Calculated properties

DD-PBE0 run on Ag2AsOF5 [No. 44] finished: computed electronic band gap = 5.72 eV
r²SCAN run on Sc3Te4 [No. 12] finished: mean atomic volume = 29.1 Å^3/atom
r²SCAN run on NiAgPd3Al [No. 187] finished: mean atomic volume = 14.6 Å^3/atom
PET-OMat-S (machine-learned potential) run on ScNbZn4 [F-43m] finished: Hill shear modulus = 59.78 GPa, VRH-averaged elastic modulus E = 149.3 GPa, C11 = 177.7 GPa, C12 = 59.70 GPa, C44 = 60.31 GPa, VRH Poisson's ratio = 0.249
GGA-PBEsol run on NaS [No. 64] (remark: doubtful: it relaxed to a cell whose proportions differ from the given one's by over 8%) finished: average electron effective mass = 0.56 m0
HSE run on MoPt3Cu2 [No. 123] finished: electronic density of states near the Fermi level (within about 0.2 eV) = 0.421 states/eV per atom
r2SCAN+SOC run on Nb3W6Ta2Mo [No. 71], at 4.5 GPa finished: electronic density of states near the Fermi level (within about 0.4 eV) = 0.549 states/eV per atom
GGA-PBEsol run on NbV2Ge6 [No. 21], -0.75% biaxial strain in the (010) plane finished: mean atomic volume = 14.7 Å^3/atom